Calculated properties

| Formula | Symmetry | Case | Functional | Remark | Surface energy γ [J m⁻²] |
|---|---|---|---|---|---|
| CoRhF6 | R-3 | (11-20) surface, 7.4 Å film | HSE | doubtful: it includes the strain energy of another functional's geometry | 0.39 |
| AlGaCu | #129 | (100) face, slab thickness = 10.2 Å | r2SCAN+D3(BJ) | - | 1.50 |
| CdPb4STe4 | #166 | (11-20) face, slab thickness = 6.6 Å | GGA-PBEsol | - | 0.44 |
| Cd3Zn2S3Te2 | I-4m2 | (100) surface, 6.3 Å film | GGA-PBEsol | - | 0.37 |